Within r2SCAN+rVV10, a surface Hf atom (bonded to 4 F and 4 O; 2.3 Å below the adsorbate-free surface's top heavy atom) beside intact adsorbed MeOH on monoclinic HfO2(-111) fluorinated to 18.3 F atoms/nm² (coverage 0.76 × 10¹⁴ cm⁻²) (remark: the surface is metastable, as it has a lower form; a bond of the surface opens) is found to have a shortest Hf–F bond length of 1.94 Å, a longest Hf–F bond of 2.22 Å, a shortest Hf–O bond length of 2.08 Å and a longest Hf–O bond of 2.35 Å.

Within r2SCAN+rVV10, a Hf atom (bonded to 4 F, and to 3 O of the surface) of intact adsorbed HfF4 on hydroxylated α-Al2O3(0001) slab carrying 15.3 bridging OH groups per square nanometer of surface (coverage 0.73 × 10¹⁴ cm⁻²) is found to have a shortest Hf–F bond length of 1.91 Å, a longest Hf–F bond of 1.98 Å, a shortest Hf–O bond length to the surface of 2.37 Å, a d_max(Hf–O) to the surface of 2.38 Å and a height above the topmost non-hydrogen atom of the adsorbate-free surface of 1.9 Å.